DFT results

When tetragonal Cs2PtO2 (I4/mmm, tetragonal) is calculated with r2SCAN+rVV10, the cell volume per atom is 27 Å^3/atom.
When NiPdPt4 (P4/mmm) is calculated with r2SCAN meta-GGA, the cell volume per atom is 15 Å^3/atom.
When tetragonal Fe3Co5 (I4mm, tetragonal) is calculated with r2SCAN meta-GGA, the cell volume per atom is 11 Å^3/atom.
When tetragonal Sc2PdIn (P4/mmm, tetragonal) is calculated with r2SCAN meta-GGA, the cell volume per atom is 20 Å^3/atom.